DFT results

Within HSE06, Na$_{2}$CoGaO$_{4}$ (#4) is found to have a calculated direct gap E$_{g}$^dir of 3.32 eV, a ρ of 3.71 g/cm³ and a formation energy with respect to competing phases of 37 meV/atom.
Within derived from DFT (r2SCAN), Ag$_{4}$Bi$_{2}$O$_{5}$ (#52) is found to have an E$_{g}$ (r2SCAN starting point of G0W0) of 2.03 eV.